Simulation summary

We ran r²SCAN+rVV10 shifted to the HSE06 gap on orthorhombic SrLaCuSe3 (strontium lanthanum copper selenide) (Pnma) and found that its n (E ∥ a, λ = 589 nm) is 2.91, its n (E ∥ b, λ = 589 nm) is 2.98 and its refractive index n_c at 589 nm is 2.88. We ran r2SCAN on NASICON-type Ti4Sn(PO4)6 and found that its bulk modulus divided by modulus of rigidity is 1.27, its longitudinal wave velocity is 6.68 km s⁻¹, its shear sound velocity is 4.15 km s⁻¹, its v_m is 4.57 km s⁻¹, its characteristic Debye temperature Θ is 579 K and its amorphous limit of the lattice thermal conductivity is 1.5 W/m-K. When La4Ru2In5 (P2/m) is calculated with r2SCAN, the calculated E_gap is 0.00 eV. We ran r²SCAN+U on orthorhombic SrYCr2O8 (strontium yttrium chromium oxide) (F222) and found that its mean atoms-in-molecules (AIM) charge on Sr is 1.66 e, its mean atoms-in-molecules (AIM) charge on Y is 2.33 e, its mean atoms-in-molecules (AIM) charge on Cr is 2.16 e and its mean atoms-in-molecules (AIM) charge on O is -1.04 e.